Computed values

* zinc-blende GaP, phosphorus-site tellurium adjacent to a missing gallium atom, charge -1, spin 1/2, about Cs symmetry, nucleus: Ga with 4 P at 2.35 to 2.38 Å, 2.35 Å from the atom with the most spin, mean of 2 alike: HSE06 (remark: the isotropic part lacks core polarization) isotropic hf interaction constant a of ⁶⁹Ga -51.3 MHz, dipolar hyperfine coupling T(⁶⁹Ga) (A∥ = A_iso + 2T) 2.65 MHz
* monoclinic Ga2O3, gallium-site iron, charge -1, spin 2, on the Ga site with 6 O at a mean 2.00 Å, about Cs symmetry, nucleus: Ga with 6 O at 1.89 to 2.11 Å, 3.04 Å from the atom with the most spin, mean of 2 alike: PBEsol on HSE06 geometries (remark: rough, as it's sensitive to the k-mesh; the isotropic part lacks core polarization) isotropic hf interaction constant a of ⁶⁹Ga -33.3 MHz, dipolar hyperfine coupling T(⁶⁹Ga) (A∥ = A_iso + 2T) 0.59 MHz